Task: estimate the HSE06 on r2SCAN geometries result for a Ga atom (neighbours O at 1.87, 1.87 and 1.88 Å; H at 1.57 Å; nearest metal Zn at 2.94 Å; 1.57 Å from the defect) at an O vacancy holding one H (charge -1; as H on metal; the missing O was bonded to 2 In and 1 Ga; nearest metals In at 1.9 Å, Ga at 1.9 Å, In at 2.1 Å, Zn at 3.9 Å and Zn at 3.9 Å) in InGaZnO₄ (amorphous, low density, 5.53 g/cm³) (remark: such values missed their lab check; a learned potential made the glass; metals trap two of the electrons, and in HSE06 such forms are almost never as stable as charge +1; the sign means little, as η is near 1).
Answer: ⁷¹Ga quadrupole coupling constant (C_Q) -18.3 MHz and EFG asymmetry parameter η 0.98